RhY2SbO7 [No. 74] by DFT-r2SCAN -> EFG tensor eigenvalue Vzz for Rh -7.29 ×10²¹ V/m², EFG asymmetry (Rh) 0.18, EFG tensor eigenvalue Vzz for Sb 11.8 ×10²¹ V/m², EFG asymmetry (Sb) 0.38, absolute value of the nuclear quadrupole coupling constant of antimony 155 MHz, highest zero-field quadrupole resonance frequency of the Sb nuclei 45.4 MHz